We ran PBEsol ΔSCF on r²SCAN+rVV10 geometries on an O atom (in HMgO; bonded to H and Mg, and to Zn of the surface) of the adsorbed product of the step O-Mg(C5H5)* + H2O → O-Mg(OH)* + CpH (earlier: MgCp2 binds at O-H and loses Cp as CpH) on amorphous InGaZnO4 with 6.9 OH per nm² (coverage 0.86 per nm²) (remark: its lab check passed, but had no case like this; one small patch, and a learned potential made the glass; the surface is metastable, as it has a lower form; the product may have lower forms) and found that its O 1s BE (vs. E_vac of the adsorbate-free surface, one-point calibration to experiment) is 536.10 eV and its ΔBE(O 1s) vs. the substrate peak is 1.46 eV.

We ran r²SCAN ΔSCF on r²SCAN+rVV10 geometries on an O atom (bonded to S, and to Al of the surface) of intact adsorbed MeSO3H on OH-terminated amorphous Al₂O₃ (7.2 OH nm⁻²) (θ = 0.90 nm⁻²) (remark: its lab check passed, but had no case like this; one small patch, and a learned potential made the glass; the surface is metastable, as it has a lower form; at best metastable, as a reacted form is lower) and found that its O 1s BE (vs. E_vac of the adsorbate-free surface, one-point calibration to experiment) is 538.14 eV, its ΔBE(O 1s) vs. the substrate peak is 2.11 eV, its initial-state O 1s chemical shift referenced to the substrate signal is 1.59 eV and its final-state contribution to the O 1s core-level shift relative to the substrate peak is 0.52 eV.

When an O atom (bonded to C, and to Ir of the surface) of intact adsorbed HCOOH on adsorbate-free Ir (111) facet (θ = 0.98 nm⁻²) is calculated with PBEsol ΔSCF on r²SCAN+rVV10 geometries, the binding energy Eb of the oxygen 1s level with respect to the Fermi energy after calibration to one experimental line is 532.26 eV.

We ran r²SCAN ΔSCF on r²SCAN+rVV10 geometries on an O atom (in Cl3HOW; bonded to H and W) of the adsorbed product of the step O-WCl4* + H2O → O-WCl3(OH)* + HCl (earlier: WCl5 binds at O-H and loses Cl as HCl) on (101) face of alpha-cristobalite SiO₂ carrying 4.9 hydroxyls per square nanometre as single silanols (θ = 0.61 nm⁻²) (remark: its lab check passed, but had no case like this; the product may have lower forms; less sure, as electrons probably drifted into a level that the hole pulls down) and found that its O 1s BE (vs. E_vac of the adsorbate-free surface, one-point calibration to experiment) is 538.03 eV, its ΔBE(O 1s) vs. the substrate peak is 0.06 eV and its final-state contribution to the O 1s core-level shift relative to the substrate peak is -0.73 eV.

When an O atom (in Cl3MoO; bonded to Mo) of the adsorbed product of the step MoOCl4 → MoOCl3* + Cl* on adsorbate-free Al (111) facet (θ = 0.91 nm⁻²) is calculated with r²SCAN ΔSCF on r²SCAN+rVV10 geometries (remark: its lab check passed, but had no case like this; the product may have lower forms), the binding energy Eb of the oxygen 1s level with respect to the Fermi energy after calibration to one experimental line is 529.98 eV.

We ran RPBE ΔSCF on r²SCAN+rVV10 geometries on an O atom (in OH; bonded to H, and to Ti of the surface; donating an H bond to O; one of 2 alike) of reacted H2O2 (split into 2 × OH (on Ti)) on bare TiN(100) (coverage 0.86 per nm²) (remark: its lab check passed, but had no case like this; other products may be lower) and found that its binding energy Eb of the oxygen 1s level with respect to the Fermi energy after calibration to one experimental line is 530.54 eV.

When an O atom (bonded to H and O) of intact adsorbed H2O2 on pristine (010) facet of Pnma NiSi (smallest lattice constant b) (θ = 0.89 nm⁻²) is calculated with PBEsol ΔSCF on r²SCAN+rVV10 geometries (remark: its lab check passed, but had no case like this; the thin slab distorts; the surface is metastable, as it has a lower form; at best metastable, as a reacted form is lower), the binding energy Eb of the oxygen 1s level with respect to the Fermi energy after calibration to one experimental line is 531.70 eV.

We ran HSE06 ΔSCF on r²SCAN+rVV10 geometries on a surface O atom (bonded to 3 Hf, and to Si of the adsorbate; 1.1 Å below the adsorbate-free surface's top heavy atom) beside the adsorbed product of the step O-H* + SiCl4 → O-SiCl3* + HCl on hydroxylated monoclinic HfO₂(1̄11) surface (2.3 terminal OH/nm², 2.3 bridging OH/nm²) (θ = 0.76 nm⁻²) (remark: its lab check passed, but had no case like this; the product may have lower forms) and found that its O 1s BE (vs. E_vac of the adsorbate-free surface, one-point calibration to experiment) is 535.70 eV and its ΔBE(O 1s) vs. the substrate peak is 0.50 eV.